Calculated properties

Calculations on a Re_Ti center in rutile (titanium(IV) oxide) (charge 0, spin 3/2, about D2h symmetry, nucleus: Ti with 6 O at 1.93 to 1.99 Å, 3.57 Å from the atom with the most spin, mean of 4 alike) with PBEsol on HSE06 geometries (remark: not checked against measurements) yield an e²qQ/h of ⁴⁷Ti of -12.5 MHz.